We ran TASK on r2SCAN geometries on bulk InAs (F-43m) in which Ga substitutes for 6.25% of the In (N_Ga = 1.1×10²¹ cm⁻³) (ordered doping with neutral centers, lattice parameters constrained to undoped r2SCAN+rVV10 values, excluding spin-orbit coupling) (remark: not checked against measurements) and found that its number of delocalized host-band carriers per dopant atom is 0.00. When C on O's site next to C on Si's site in α-quartz SiO2 (P3221) (charge -1, spin 1/2, about C1 symmetry, nucleus: O with 2 Si at 1.60 to 1.63 Å, 2.84 Å from the atom with the most spin) is calculated with HSE06 hybrid DFT (remark: this charge is never the stable one), the ¹⁷O principal hyperfine coupling constant (smallest in magnitude) is -10.8 MHz, the intermediate-magnitude principal value of the ¹⁷O hyperfine tensor is -10.9 MHz, the ¹⁷O A-tensor eigenvalue of largest magnitude is -21.9 MHz and the core-polarization contribution to the ¹⁷O isotropic hyperfine coupling constant is 2.58 MHz. When an O atom (bonded to 3 In and 1 Zn; 3.78 Å from the defect) at interstitial H (charge +1; as a hydroxyl; nearest metals Zn at 2.4 Å, In at 2.6 Å, In at 2.7 Å, Ga at 2.9 Å and In at 3.4 Å) in low-density amorphous structure of InGaZnO4 at 5.53 grams per cubic centimetre is calculated with LAK on r2SCAN geometries (remark: such values missed their lab check; a learned potential made the glass; includes a lasting rearrangement of the glass), the oxygen-17 quadrupolar coupling C_Q is 2.01 MHz. When the gas-phase ion-pair formation e⁻ + ScMe2(OH) → ScMe2⁺ + OH⁻ + e⁻ is calculated with PBE0-D3(BJ)//ωB97X-D3(BJ) (remark: not checked against measurements), the minimum energy thermochemically required for the reaction at 0 K is 9.77 eV. When interfacial Cu in the Mo(110)/Si3N4(0001) coincidence interface (beta polymorph of Si3N4) (interfacial solute density of one atom per 1.05 nm², 15:2 surface cells in coincidence at 19.5°, Si3N4 side strained by 3.6% and 1.5%) is calculated with DFT (PBEsol) (remark: the same calculation in r2SCAN missed its lab check; an idealized interface, with no sites tried inside the Si3N4; the fracture surfaces are metastable), the Rice-Wang change in work of separation per solute atom, solute on the Mo fracture surface (negative if embrittling) is 0.37 eV. We ran PBE0-D3(BJ) on gaseous SbCl3(py) (py: pyridine) and found that its shortest Sb-Cl distance, centre to ligand is 2.351 Å, its longest Sb-Cl bond length, centre to ligand is 2.389 Å, its distance from the central Sb to the ligand N atom is 2.638 Å, its intrinsic atomic orbital charge on the central Sb is 1.07 e and its Bader partial charge on the Sb centre is 1.64 e. We ran r2SCAN on r2SCAN+rVV10 geometries on a surface O atom (bonded to H and 2 Al; donating an H bond to Br; 2.4 Å below the adsorbate-free surface's top heavy atom) beside reacted HBr (split into Br (with no bond to the surface) and H (on O)) on amorphous Al2O3 with 7.2 OH groups/nm² (0.90 nm⁻² coverage) (remark: one small patch, and a learned potential made the glass; the surface is metastable, as it has a lower form; other products may be lower) and found that its ground-state Bader charge of O is -1.54 e and its q_Bader(O) with the core hole (hole charge included) is -0.92 e. When the C_Si–N_i complex in elemental silicon (charge +1, Cs symmetry, local vibrational mode: the 5th highest of 5) is calculated with r2SCAN meta-GGA, the kinetic energy distribution (KED) fraction for the C atom in the defect is 0.72, the kinetic energy fraction of the mode localized on the larger contributor of the 2 Si neighbors at 2.02 Å from the defect C is 0.09, the fraction of the mode's kinetic energy on a Si atom 2.02 Å from the defect's C atom (smaller fraction of 2 such atoms) is 0.08, the squared amplitude of the normalized mass-weighted eigenvector on a Si atom 2.05 Å from the defect C is 0.04 and the tilt of the defect C atom's oscillation direction away from ⟨110⟩ is 1 °. We ran r2SCAN with spin–orbit coupling + Boltzmann transport with a constant mean free path on Ca5Ag3 (No. 140) (crystal structure from r2SCAN) (remark: the same calculation in r2SCAN missed its lab check) and found that its nH(295 K) from the magnitude of the mean Hall coefficient is 1.19 ×10²² cm⁻³ and its Hall mobility at 295 K normalized to a 1 nm mean free path is 2.44 cm²/Vs. When hafnium(IV) oxide (No. 14) (baddeleyite cell with a < b < c and monoclinic angle 100°, under isotropic tensile stress) is calculated with HSE06 on r2SCAN geometries (remark: on a coarse k-mesh that may miss the band edges), the band gap at the r2SCAN maximum stress is 5.95 eV. When the gas-phase dissociative ionization e⁻ + Ti(iPr)(OMe)3 → Ti(iPr)(OMe)2 + OCH3⁺ (rearranged) + 2 e⁻ is calculated with r2SCAN-D4//ωB97X-D3(BJ) (remark: not checked against measurements), the minimum energy thermochemically required for the reaction at 0 K is 11.93 eV. When the band of the N-H stretch of weakly hydrogen-bonded NH bonded to two Si (2 modes per cell) at the reacting site before the step N-H* + MoCl5 → N-MoCl4* + HCl on β-Si3N4(0001) with 6.0 NH2 and 6.0 NH per nm² (1.5 nm² cell) is calculated with DFT (PBEsol) (remark: such values missed their lab check in r2SCAN+rVV10), the mean harmonic wavenumber weighted by IR intensity is 3162 cm^-1. When SiH4(ads) → SiH3(ads) + H(ads) on MoSi2(112) (tetragonal, Si termination, O precoverage 7.3 nm⁻²) (1.24 nm² of surface per periodic cell) is calculated with harmonic transition-state theory on r2SCAN+rVV10//rev-vdW-DF2 (remark: the same calculation in rev-vdW-DF2 missed its lab check on clean surfaces' barriers; the surface itself rearranges; the layer rearranges into a lower form than its reference; the layer has a lower arrangement that the search missed; counts from the reactant's rearranged layer; may include a further rebuilding of the surface), the log10(kf/s⁻¹) at 200 °C is 3.5, the log10(kf/s⁻¹) at 300 °C is 4.9, the log10(kf/s⁻¹) at 400 °C is 5.9 and the log10 of the reverse rate coefficient in s⁻¹ per surface site at 300 °C, for unit coverages of the reacting species is -6.2. When wurtzite GaN co-doped with Mg (8.33% of cation sites) and Ta (4.17% of cation sites) (fully relaxed Ga42Mg4Ta2N48 supercell, one special quasi-random structure) is calculated with DFT-LDA (remark: not checked against measurements), the a lattice parameter is 3.179 Å and the c-axis lattice parameter is 5.157 Å. When the aqueous cleavage of the Si-Si bond of SiF2-Si on an edge of a ten-atom cage cut from silicon and capped with H, as on a (100) face (a cluster model of silicon) by OH⁻ (3 further explicit waters, etchant at 1 mol/L, associative path) is calculated with PBE0-D3(BJ)/SMD//B3LYP-D4 (remark: this method missed its lab check; rough, as its top isn't a saddle), the Gibbs free energy barrier at 25 °C (largest rise from the reactants or any preceding minimum) is 45.7 kJ/mol and the log10 of the reaction rate per bond in 1/s from the Eyring equation at 25 °C with 1 M etchant is 4.8. When two layers of pseudomorphic Co on Cu(100) is calculated with RPBE (remark: the added element's arrangement is assumed), the workfunction is 4.18 eV. When gaseous GaMe2(NEtMe) (name: (ethylmethylamido)dimethylgallium) is calculated with binary-encounter-Bethe (BEB) theory on Hartree-Fock orbitals with an ωB97M-V threshold (remark: not checked against measurements), the electron-impact TICS at 8 eV is 0.0359 Å², the electron-impact TICS at 10 eV is 0.441 Å², the electron-impact TICS at 12 eV is 1.03 Å², the electron-impact TICS at 15 eV is 2.50 Å², the electron-impact TICS at 20 eV is 6.81 Å² and the electron-impact TICS at 30 eV is 13.0 Å². We ran ωB97M-V//ωB97X-D3(BJ) on the gas-phase unimolecular decomposition of the TaOBr cation to TaBr + O⁺ (remark: not checked against measurements; a ground state's spin is unsure) and found that its ΔE_diss(0 K) is 13.65 eV. We ran r2SCAN+rVV10 on the reaction benzotriazole → C6H5N3* (with its ring open) on bare TiN(100) (1.16 nm² cell) and found that its N-N distance at the transition state, for a bond that the reaction breaks is 1.89 Å, its lower bound on the imaginary frequency along the reaction coordinate at the transition state is 385 cm^-1 and its ZPE correction to ETS (reference: separated reactants) is -0.08 eV. When wurtzite GaN with 4.17% Lu on the cation sublattice (stress-free, single Ga46Lu2N48 special quasirandom structure, collective polarization reversal through the hexagonal-BN-like intermediate) is calculated with r2SCAN+rVV10 (remark: this method missed its lab check; real films switch at far lower fields), the intrinsic coercive field from the maximum slope of the switching path, forward is 38.7 MV/cm and the backward-switching intrinsic Ec, from the steepest gradient of the energy–polarization path is 38.7 MV/cm. When 4H-SiC (P63mc) with Al on 2.08% of the Si sites (1.0×10²¹ cm⁻³) (periodic array of neutral dopants, site beside 4 C (hexagonal), at the undoped r2SCAN lattice, site symmetry 3m, no spin-orbit coupling) is calculated with HSE06 on r2SCAN geometries (remark: this method missed its lab check; another form is close in energy, and other methods may prefer it), the hole conductivity effective mass is 1.05 m_0 and the plasma energy Ep without background dielectric screening is 1.15 eV. When a Ga atom (bonded to 4 O; 3.97 Å from the defect) at an O vacancy holding two H (charge 0; as two H on metals; the missing O was bonded to 3 Ga; nearest metals Ga at 1.9 Å, Ga at 2.0 Å, Ga at 2.4 Å, Ga at 3.3 Å and Ga at 3.4 Å) in a-GaZnO (Ga:Zn = 2:1) is calculated with HSE06 on r2SCAN geometries (remark: such values missed their lab check; a learned potential made the glass), the nuclear quadrupole coupling constant C_Q of ⁷¹Ga is -25.4 MHz. When gaseous SiPhF3 is calculated with PBE0-D3(BJ), the magnitude of the dipole moment is 3.19 D, the HOMO level is -7.89 eV, the theoretical frontier orbital energy gap is 6.63 eV, the zero-point correction is 265.0 kJ/mol, the standard molar entropy at 298 K is 397 J/(mol K) and the harmonic wavenumber of the strongest infrared band is 863 cm^-1. We ran HSE06 on r2SCAN+rVV10 geometries on ZrO2 in the polar orthorhombic Pca2_1 structure doped with Sn at 3.12% of cation sites and containing uncompensated O vacancies at 1.56% of O sites (zero stress, one Zr31SnO63 SQS supercell, coherent switching path through the t-phase) and found that its theoretical bandgap energy (at the transition state) is 3.81 eV. We ran one-shot HSE06 on r2SCAN+rVV10 orbitals and geometries on a free-standing α-PbO2-type (Pbcn) TiO2(001) slab with 4 cation layers (Miller indices referred to a 4.5 × 5.5 × 4.9 Å cell, clean surface) (remark: not checked against measurements) and found that its γ_surf (mean of both faces) is 1.12 J/m². We ran r2SCAN+rVV10 on wurtzite AlN with 16.7% Sc on the cation sublattice (fully relaxed Al40Sc8N48 supercell, one special quasi-random structure) and found that its density ρ is 3.338 g/cc, its effective polar phonon frequency (⊥ c) is 644 cm^-1 and its effective IR-active phonon frequency for E ∥ c is 553 cm^-1. We ran HSE06 on r2SCAN geometries on an In atom (neighbours O at 2.07, 2.08, 2.10 and 2.26 Å; nearest metal Zn at 2.98 Å; 2.16 Å from the defect) at an O vacancy (charge +1; the missing O was bonded to 3 In; nearest metals In at 1.9 Å, In at 2.2 Å, In at 2.9 Å, Zn at 3.1 Å and Zn at 3.2 Å) in amorphous In-Zn oxide (In:Zn = 1:5) (remark: not checked against measurements; a learned potential made the glass; it may ionize in a larger cell; this method's Ga and In couplings were 30 to 70% too small in two measured radicals; the isotropic part lacks core polarization; this form is never the stable one in HSE06) and found that its isotropic hyperfine parameter a for In-115 is 1116 MHz, its smallest-magnitude principal value of the ¹¹⁵In hyperfine tensor is 1063 MHz, its A_mid(¹¹⁵In) (hyperfine principal value of intermediate magnitude) is 1068 MHz and its ¹¹⁵In A-tensor principal value (largest by absolute value) is 1216 MHz. When N on C's site with added H near the interface of SiO2 on 4H-SiC(11-20) (Δz = 2.4 Å into 4H-SiC from interface 1) is calculated with HSE06 hybrid DFT (remark: one site in one model; a metastable level; the passivant doesn't stay bonded at the defect; this method missed its lab check), the +1/0 CTL referenced to the 4H-SiC VBM is 0.10 eV. We ran LC-ωPBE-D3(BJ)/SMD//B3LYP-D4 on the aqueous cleavage of the Zn-O bond of Zn(OH)(H2O)2-OSn(OH)3 (a cluster model of an oxide of In, Ga, Zn or Sn, such as IGZO or ITO) by oxalic acid (extra explicit waters: 3, etchant: 1 M, path: new group binds to the metal first) (remark: this method missed its lab check; the change with temperature is unreliable; the vibrations don't confirm a saddle; the metal has fewer neighbors than in many solids, so may react far more easily than its film; the metal may hold too few waters; ωB97M-V's barriers on metals are below measured ones; forms with a further bridge, which can be much lower, were left out) and found that its log10 of the reaction rate per bond in 1/s from the Eyring equation at 80 °C with 1 M etchant is 6.7. When hcp Ru(10-11) with a flat, clean surface (slab cut with the second layer 0.34 Å beneath the top one, 105 Å² in-plane cell) is calculated with r2SCAN meta-GGA, the first-to-second-layer spacing relaxation, Δd12 (contraction negative) is -18.6 %. We ran harmonic transition-state theory on optB88-vdW//rev-vdW-DF2 on Ti(N(CH3)2)2Cl2* + AlH3* → Ti(N(CH3)2)2Cl* + AlH3Cl* on the Al-terminated Al3Ti(110) surface (remark: the same calculation in rev-vdW-DF2 missed its lab check on barriers) and found that its base-10 logarithm of the per-site forward rate constant in s⁻¹ at 200 °C and unit coverages is 5.6, its base-10 logarithm of the per-site forward rate constant in s⁻¹ at 300 °C and unit coverages is 6.9, its base-10 logarithm of the per-site forward rate constant in s⁻¹ at 400 °C and unit coverages is 7.9 and its log10 of the reverse rate coefficient in s⁻¹ per surface site at 300 °C, for unit coverages of the reacting species is 5.3. When Ag on Mo's site at the ⟨100⟩ edge dislocation in Mo (Im-3m) (Burgers vector ⟨100⟩, line along ⟨011⟩, glide plane (011), one defect per 8.9 Å of line) is calculated with r2SCAN on PBEsol geometries (remark: this method missed its lab check in other metals), the Eb to the dislocation, positive if attractive is 1.37 eV.